Task: estimate the r²SCAN result for ordered GaP0.5Sb0.5 in P3m1, trigonal.
Answer: G_VRH 41.52 GPa, VRH-averaged elastic modulus E 102.7 GPa, C11 124.3 GPa, C12 39.12 GPa, C13 26.74 GPa and C33 153.2 GPa

Task: estimate the rev-vdW-DF2 result for Cu2O in P42/mnm.
Answer: average DOS within approximately ±0.2 eV of the Fermi level 0.122 states/eV per atom